## bare TiN(100), surface Ti atom (bonded to 5 N, and to O of the adsorbate; 0.1 Å above the adsorbate-free surface's top heavy atom) beside reacted SOCl2 (split into OS (on Ti) and 2 × Cl (on Ti)), coverage 0.86 per nm²
PBEsol ΔSCF on r²SCAN+rVV10 geometries results
remark: its lab check passed, but had no case like this; other products may be lower
XPS chemical shift of Ti 2p3/2 from the substrate component: 0.50 eV

## corundum (Al2O3), Hf–H complex (Hf_{Al}–H_{i}), charge -1, spin 1/2, about C1 symmetry, nucleus: Hf with 1 H at 1.76 Å and 6 O at 2.07 to 2.21 Å, part of the defect and with the most spin
HSE06 hybrid DFT results
remark: hardly checked against measurements for such a metal; the orbital term is left out, and may be large; the isotropic part lacks core polarization
¹⁷⁷Hf A-tensor eigenvalue of smallest magnitude: -55.4 MHz
hafnium-177 hyperfine interaction tensor eigenvalue with the middle absolute value: -97.3 MHz
¹⁷⁷Hf A-tensor eigenvalue of largest magnitude: -118 MHz

## Si(001)–SiO2 interface subjected to a biaxial compression of 1.5%, Si vacancy (charge -2; 2.1 Å into the Si from the interface; nearest its centre are Si at 1.4 Å, Si at 2.1 Å and Si at 2.1 Å) in a stack
PBEsol on HSE06 geometries results
remark: atoms' shifts narrowly missed their lab check; one small model of the interface
initial-state contribution to the defect-induced Si 2p binding-energy shift of an atom 3.2 Å from the defect's center: -0.45 eV
initial-state Si 2p core-level shift (CLS) in binding energy due to the defect for a single atom at 3.5 Å from its centre (lower in value of 2 inequivalent sites there): -0.61 eV
defect-induced Si 2p XPS binding energy shift in the initial-state approximation for the one atom of the higher-valued of 2 types located 3.5 Å from the center of the defect: -0.43 eV
initial-state contribution to the defect-induced Si 2p binding-energy shift of an atom 3.6 Å from the defect's center: -0.60 eV
defect-induced initial-state Si 2p binding-energy shift averaged over 2 atoms 3.8 Å from the defect center: -0.70 eV
initial-state Si 2p core-level shift (CLS) in binding energy due to the defect for a single atom at 3.9 Å from its centre (lower in value of 2 inequivalent sites there): -0.78 eV

## amorphous multicomponent oxide with In, Ga and Zn cations in a mole ratio of 2:1:3, O atom (of a hydroxyl; neighbours Zn at 2.00 Å (which has 4 O), Zn at 2.04 Å (4 O), In at 2.46 Å (6 O); H at 0.995 Å; 1.0 Å from the defect) at interstitial H (charge +1; as a hydroxyl; nearest metals Zn at 2.5 Å, Zn at 2.5 Å, Zn at 2.6 Å, In at 2.7 Å and In at 3.2 Å)
LAK on r²SCAN geometries results
remark: such values missed their lab check; a learned potential made the glass; includes a lasting rearrangement of the glass
nuclear quadrupole coupling constant C_Q of ¹⁷O: -4.63 MHz
asymmetry parameter of the nuclear quadrupole interaction: 0.15

## reconstructed hydroxylated tetragonal SrTiO3(001), SrO-terminated, with OH bridging two Sr and lattice OH, after replacing 1.7 OH per nm² by Cl, removal of one surface atom as SrCl2(g), 1.21 nm² cell
HSE06//r²SCAN+rVV10 results
remark: not checked against measurements; an upper bound
E_removal (easiest site found, any ligands from the surface): 3.96 eV

## HfZrO4 in Pc, Y on Zr's site next to a vacancy of O, polar orthorhombic phase, Hf and Zr in alternate (001) planes, charge +2, spin 1/2, on the O site with 1 Hf and 2 Zr at a mean 2.11 Å, about C1 symmetry, nucleus: O with 2 Hf at 2.03 to 2.19 Å and 1 Zr at 2.15 Å, 4.97 Å from the atom with the most spin
r²SCAN on HSE06 geometries results
remark: in a test radical the isotropic part was over 25% off the all-electron value
Fermi contact hyperfine coupling a_iso of ¹⁷O: -5.82 MHz
anisotropic ¹⁷O hyperfine coupling constant b (A∥ = a + 2b): -5.59 MHz

## 5-atom platinum cluster supported on the bare (10-10) surface of wurtzite ZnO, lowest form found, unreacted with the surface
r²SCAN+rVV10 results
remark: this method missed its lab check; the intact adatom is only metastable; rests on an intact structure that is metastable against reacting with the surface
energy to remove one atom from the cluster as an isolated adatom: 1.94 eV

## single Nb adatom on β-Si3N4(10-10) with 4.5 NH2 and 4.5 NH per nm², unreacted with the surface
HSE06+D3(BJ)//r²SCAN+rVV10 results
remark: the same calculation in r2SCAN+rVV10 missed its lab check; rests on an intact structure that is metastable against reacting with the surface
adsorption energy relative to the isolated gas-phase atom (positive = exothermic): 1.81 eV

## GaN:Ca (P6_3mc, N_Ca = 6.1×10²⁰ cm⁻³, substitutional on 1.39% of the Ga sublattice), periodic array of neutral dopants, at the undoped r2SCAN lattice, no spin-orbit coupling
LAK on r²SCAN geometries results
remark: not checked against measurements; its carriers are neither clearly free nor bound
CBM shift upon doping, with host-core alignment: 0.048 eV
Bloch character retained by the conduction band edge: 98 %
Ca character of the CBM: 0.1 %
minority-spin CBM minus majority-spin CBM: 0.007 eV

## (101)-oriented alpha-cristobalite SiO2 with a silanol number of 4.9 OH/nm2 (all single silanols), reaction O-H* + GaCl3 → O-GaCl2* + HCl (first ligand exchange), 1.63 nm² cell
transition-state theory on HSE06-D3(BJ)//r²SCAN+rVV10 with a ωB97M-V cluster correction results
remark: r2SCAN+rVV10 missed its lab check on barriers
log10 of the number of barrier crossings per second per free site from the gas at 1 Torr and 400 °C: 4.1
lg(k/s⁻¹) for passage over the barrier from the adsorbed state at 100 °C: 1.8
lg(k/s⁻¹) for passage over the barrier from the adsorbed state at 200 °C: 4.0
lg(k/s⁻¹) for passage over the barrier from the adsorbed state at 300 °C: 5.5
lg(k/s⁻¹) for passage over the barrier from the adsorbed state at 400 °C: 6.5

## Ge(111), with one H on each top Ge atom, ordered monolayer of the alkyne C12H5F17 (Ge-H* + R-C≡CH → Ge-CH=CHR*, R = 1H,1H,2H,2H-perfluorodecyl), 3.61 molecules per nm², 2 per cell
rev-vdW-DF2 results
remark: this kind of calculation missed its lab check; such tilts were far too large
mean chain tilt from the substrate normal: 30.5 °

## amorphous gallium zinc oxide with an atomic Ga:Zn ratio of 1:2, Ga atom (bonded to 4 O; 2.44 Å from the defect) at interstitial H (charge +1; as a hydroxyl; nearest metals Ga at 2.3 Å, Zn at 2.4 Å, Ga at 2.4 Å, Ga at 2.6 Å and Zn at 2.7 Å)
HSE06 on r²SCAN geometries results
remark: such values missed their lab check; a learned potential made the glass; the sign means little, as η is near 1
⁷¹Ga quadrupolar coupling constant C_Q: 13.2 MHz

## CH3 adsorbed on Rh(111) precovered with 11.9 F per nm², 1.01 nm² cell
rev-vdW-DF2 results
net adsorbate charge (Bader partitioning of the electron density): 0.16 e
adsorption-induced work function change: -0.29 eV
top harmonic vibrational frequency of the adsorbed species: 3080 cm⁻¹

## antipolar orthorhombic Pbca ZrO2 with 3.12% uncompensated O vacancies on the O sites, clamped to the polar phase's (001) plane at +2% biaxial strain, in its own lowest orientation, Zr32O62 cell
r²SCAN+rVV10 results
cell volume per cation: 34.30 Å3
σ∥ (mean in-plane stress, tensile positive): 7.6 GPa

## amorphous gallium zinc oxide with an atomic Ga:Zn ratio of 1:1, Zn atom (neighbours O at 1.90, 1.99, 2.01 and 2.07 Å; nearest metal Zn at 2.81 Å; 4.48 Å from the defect) at an O vacancy holding one H (charge 0; as H on metal; the missing O was bonded to 2 Ga and 1 Zn; nearest metals Ga at 1.8 Å, Ga at 1.8 Å, Ga at 3.5 Å, Zn at 3.6 Å and Zn at 3.6 Å)
r2SCAN meta-GGA results
remark: not checked against measurements; a learned potential made the glass; the isotropic part lacks core polarization; this form is never the stable one in HSE06
contact hyperfine coupling to the Zn-67 nucleus: 15.0 MHz
smallest-magnitude principal value of the ⁶⁷Zn hyperfine tensor: 14.2 MHz
principal ⁶⁷Zn HFCC (middle in magnitude): 14.7 MHz
zinc-67 principal hyperfine parameter A of largest magnitude: 16.2 MHz

## gaseous Sc(vinyl)3, name: trivinylscandium
binary-encounter-Bethe (BEB) theory on Hartree-Fock orbitals with an ωB97M-V threshold results
remark: not checked against measurements
maximum total electron-impact ionization cross section: 18.6 Å²
electron energy at the ionization cross section maximum: 70 eV